DFT results

With BLYP, we obtain for GeSiCSn (11-20) in R3m, No. 160 (d_slab = 5.6 Å) (remark: doubtful: it includes the strain energy of another functional's geometry) a surface energy σ of 0.9 J/m2.
With GGA-PBE, we obtain for B31 nickel monosilicide (001) (d_slab = 11.2 Å) a surface energy σ of 1.9 J/m2.
With MACE-MPA-0 (machine-learned potential), we obtain for the (001) surface of CuAuSn in I4/mmm (19.4 Å film) a surface energy σ of 0.5 J/m2.
With GGA-PBEsol, we obtain for RhRu5 (100) in C2/m, No. 12 (d_slab = 13.1 Å) a surface energy σ of 3.0 J/m2.
Calculations on In4CuAg (100) in I422, No. 97 (d_slab = 13.5 Å) with GGA-PBEsol yield a surface energy σ of 0.7 J/m2.
Calculations on the (11-20) surface of CuPt-ordered InAlP2 in R3m (6.0 Å film) with GGA-PBE (remark: doubtful: it includes the strain energy of another functional's geometry) yield a surface energy σ of 0.7 J/m2.
With PET-OMat-S (machine-learned potential), we obtain for GaAl3As3Bi (11-20) in R3m, No. 160 (d_slab = 10.3 Å) a surface energy σ of 0.5 J/m2.
With PET-OMat-S (machine-learned potential), we obtain for TaTiO4 (110) in I4_1md, No. 109 (d_slab = 9.5 Å) a surface energy σ of 0.9 J/m2.